(2×1)-reconstructed silicon (100) surface with one bromine atom bonded to each dimer atom, one impact of a neutral 25 eV Ne atom, incident along the normal, on a line that passes 0.93 Å from Br 2.1 Å above the top and 0.70 Å from Si at the top, slab at 0 K, depths below the host's highest atom, negative above it by r²SCAN molecular dynamics (remark: one trajectory, not a mean) -> kinetic energy of the projectile (at 0.8 fs) 24.99 eV, kinetic energy of the projectile (at 5 fs) 24.91 eV, kinetic energy of the projectile (at 9.3 fs) 23.95 eV, kinetic energy of the projectile (at 13.7 fs) 18.05 eV, kinetic energy of the projectile (at 16.9 fs) 11.21 eV, kinetic energy of the projectile (at 19.5 fs) 10.41 eV
fluorinated (-111) surface of monoclinic HfO2 with 18.3 fluorine atoms per square nanometer, one impact of a neutral 25 eV Ar atom, incident at 55° from the normal, on a line that passes 1.61 Å from F 1.2 Å above the top and 1.79 Å from F 0.3 Å above the top, slab at 0 K, depths below the host's highest atom, negative above it by r²SCAN molecular dynamics (remark: one trajectory, not a mean) -> kinetic energy of the projectile (at 1.2 fs) 25.02 eV, kinetic energy of the projectile (at 7.1 fs) 24.99 eV, kinetic energy of the projectile (at 13 fs) 24.91 eV, kinetic energy of the projectile (at 18.9 fs) 24.83 eV, kinetic energy of the projectile (at 24.9 fs) 24.66 eV, kinetic energy of the projectile (at 30.8 fs) 23.37 eV